{"compound": "AlHMe2 adsorbed on Ru(0001), with a full layer of H in fcc hollows", "system": "coverage 0.99 per nm², intact", "method": "vdW-DF2", "remark": "a bond of the surface opens", "shortest H_ads–Ru_surf bond distance [angstrom]": 1.72}